Computed values

Compound; Space group; Functional; Bulk modulus [GPa]
SrRh2SiP; I4mm; DFT-r2SCAN; 75
tetragonal La4YIn5; P4/mmm, #123; DFT-r2SCAN; 53
hexagonal Mg2PtGa; P63/mmc, #194; DFT-r2SCAN; 97
monoclinic SmMoO4F; P21/c, #14; DFT-r2SCAN; 85
Ge2VO6; P21/c; r2SCAN+U; 65
rhombohedral Zr2Fe3Ni; R-3m, #166; DFT-r2SCAN; 143
tetragonal BaMgGa; P4/nmm, #129; DFT-r2SCAN; 27
Mg3PdIn3Ge2; P-62m; DFT-r2SCAN; 67
monoclinic KTbP4O12; P21, #4; DFT-r2SCAN; 56
Ni3Ti-type HfPd3; -; DFT-r2SCAN; 196
tetragonal CaY5Mg4; P4/mmm, #123; DFT-r2SCAN; 39
orthorhombic Cs2TeO4; Pnma, #62; DFT-r2SCAN; 21